HgMn₄V₃O₁₂ (R3̄)
functional: DFT-r2SCAN
net spin moment: 1.05 μ_B/atom

Bi₂FeAlO₆ (Fm3̄m)
functional: PW91
remark: doubtful
net spin moment: 0.10 μ_B/atom